perovskite superlattice with SrTiO3 and BaZrO3 layered parallel to the (001) plane, 3 and 1 cation planes in turn, stress-free, space group Pc, pseudocubic axes a ≤ b; r2SCAN+rVV10 (remark: not checked against measurements; the cell is polar, so this may be a frozen ferroelectric's response; omits the quantum motion that keeps real SrTiO3 non-polar); ionic polarization from formal charges: 18.5 μC/cm²
gas-phase dissociative electron attachment e⁻ + CuF(vtms) → Cu(vtms) + F⁻, vtms: vinyltrimethylsilane; ωB97M-V//ωB97X-D3(BJ) (remark: not checked against measurements); thermochemical threshold energy at 0 K: 2.40 eV
amorphous multicomponent oxide with In, Ga and Zn cations in a mole ratio of 4:2:3, In atom (neighbours O at 2.10, 2.11, 2.13, 2.15 and 2.26 Å; nearest metal Ga at 3.10 Å; 2.26 Å from the defect) at an O vacancy (charge +2; the missing O was bonded to 4 In; nearest metals In at 2.3 Å, In at 2.3 Å, In at 2.6 Å, In at 2.6 Å and In at 3.3 Å); DFT-r2SCAN (remark: not checked against measurements; a learned potential made the glass; without the cell's charged background, about 0.2 eV higher per unit of positive charge; with the core hole its sign may differ); initial-state In 1s binding-energy shift (relative to its element's mean in the defect-free film): 0.47 eV; initial-state In 1s binding-energy shift (relative to the same atom without the defect): 0.47 eV
MFM capacitor at V = 0 (film: Pca21 ZrO2 (001), both electrodes: Rh (111)), 8 cation planes thick, fcc Rh strained to fit the film, abrupt single-domain model, polarization counted from cubic fluorite; LDA on r2SCAN+rVV10 geometries (remark: the same calculation in r2SCAN+rVV10 missed its lab check; includes any change in the interface's bonding); change in the electron barrier on polarization switching (pointing away from the electrode minus toward it): -0.34 eV